Simulation summary

Crystal; Symmetry; Case; Method; Remark; Result
TiN; Fm-3m; C trapped at a vacancy of N, C next to 6 Ti; PBEsol on rescaled r²SCAN geometries; not checked against measurements; "vacancy trapping energy of interstitial carbon neglecting zero-point energy (positive when trapping is favorable) 6.74 eV; C–vacancy binding energy (relative to interstitial C, positive for attraction, with r2SCAN ZPE correction) 6.74 eV"
AlTiN2; I4_1/amd, #141; V_Ti–C complex, C next to 1 N, one Al atom moved from its own site to a site of Ti, host N displaced off the lattice sites; DFT (r2SCAN); "not checked against measurements; a site further from the vacancy may bind it more; the lone vacancy reconstructs, with one Al atom moved from its own site to a site of Ti"; "vacancy trapping energy of interstitial carbon neglecting zero-point energy (positive when trapping is favorable) 0.02 eV; binding energy E_b between the vacancy and the C interstitial (zero-point vibrations included, positive if binding is favourable) 0.02 eV"